First-principles data

Q: What does HISS give for an O₂Si≡Si• centre near the SiO₂/Si(001) interface, model 2 (0.9 Å into the amorphous SiO2 from interface 1, total charge -1, reaction: Si-H + H in a bond of the channel → bare Si + H2) (remark: one path at one site in one model; the bonds that change differ from those named; an end point may not be fully relaxed; more than one step, with one saddle converged; the same calculation in HSE06 missed its lab check)?
A: The energy of the transition state relative to the neutral dangling bond alone, H2 in the gas and an electron at the conduction edge of Si is 1.42 eV.